{"formula": "rhombohedral IrFe3Zr2", "sg": "R-3m", "xc": "DFT (r2SCAN)", "average energy of a set of vacancies [eV]": 2.40}
{"formula": "orthorhombic CrCuO4", "sg": "Cmcm", "xc": "r²SCAN+U+rVV10", "shear modulus G [GPa]": 42, "tensile modulus [GPa]": 108}
{"formula": "hexagonal Y5Si3", "sg": "P6_3/mcm", "xc": "DFT (r2SCAN)", "E_form [eV/atom]": -0.8}
{"formula": "rhombohedral In2AgNa2", "sg": "R-3m", "xc": "DFT (r2SCAN)", "average energy of a set of vacancies [eV]": -0.14}